First-principles data

dysprosium vanadium boride (DyVB4) (Pbam, no. 55) by r²SCAN → volume-normalized absorption cross section of a small nanosphere in water (400–700 nm) 14 μm²/μm³, volume-normalized absorption cross section of a small nanosphere in water (700–1350 nm) 5.0 μm²/μm³
ZrRh4Zn2Ge (P4/mmm) by r²SCAN → volume-normalized absorption cross section of a small nanosphere in water (400–700 nm) 11 μm²/μm³, volume-normalized absorption cross section of a small nanosphere in water (700–1350 nm) 4.3 μm²/μm³
neodymium cobalt boride (NdCo4B) (P6/mmm, no. 191) by r²SCAN → volume-normalized absorption cross section of a small nanosphere in water (400–700 nm) 14 μm²/μm³, volume-normalized absorption cross section of a small nanosphere in water (700–1350 nm) 4.3 μm²/μm³
Y2Zn6Al (C2/m) by r²SCAN → volume-normalized absorption cross section of a small nanosphere in water (400–700 nm) 15 μm²/μm³, volume-normalized absorption cross section of a small nanosphere in water (700–1350 nm) 4.8 μm²/μm³
scandium iridium phosphide (Sc6IrP2) (P-62m, no. 189) by r²SCAN → volume-normalized absorption cross section of a small nanosphere in water (400–700 nm) 18 μm²/μm³, volume-normalized absorption cross section of a small nanosphere in water (700–1350 nm) 5.3 μm²/μm³
hafnium niobium germanide (Hf2NbGe6) (C222, no. 21) by r²SCAN → volume-normalized absorption cross section of a small nanosphere in water (400–700 nm) 9.6 μm²/μm³, volume-normalized absorption cross section of a small nanosphere in water (700–1350 nm) 3.9 μm²/μm³
tin tantalum sulfide (SnTaS2) (P-6m2, no. 187) by r²SCAN → volume-normalized absorption cross section of a small nanosphere in water (400–700 nm) 20 μm²/μm³, volume-normalized absorption cross section of a small nanosphere in water (700–1350 nm) 6.2 μm²/μm³
zirconium ruthenium silicide (Zr3Ru5Si2) (P4/mbm, no. 127) by r²SCAN → volume-normalized absorption cross section of a small nanosphere in water (400–700 nm) 8.4 μm²/μm³, volume-normalized absorption cross section of a small nanosphere in water (700–1350 nm) 2.4 μm²/μm³
Rh-Ir compound RhIr7 (Fm-3m, no. 225) by r²SCAN → volume-normalized absorption cross section of a small nanosphere in water (400–700 nm) 6.8 μm²/μm³, volume-normalized absorption cross section of a small nanosphere in water (700–1350 nm) 1.8 μm²/μm³
NiPd2Ga8 (C2/m) by r²SCAN → volume-normalized absorption cross section of a small nanosphere in water (400–700 nm) 12 μm²/μm³, volume-normalized absorption cross section of a small nanosphere in water (700–1350 nm) 3.2 μm²/μm³
Y-Ru-In-Sn compound Y3RuIn3Sn2 (P-62m, no. 189) by r²SCAN → volume-normalized absorption cross section of a small nanosphere in water (400–700 nm) 9.3 μm²/μm³, volume-normalized absorption cross section of a small nanosphere in water (700–1350 nm) 3.7 μm²/μm³
Nb4GeB (P4/mcc, no. 124) by r²SCAN → volume-normalized absorption cross section of a small nanosphere in water (400–700 nm) 11 μm²/μm³, volume-normalized absorption cross section of a small nanosphere in water (700–1350 nm) 3.7 μm²/μm³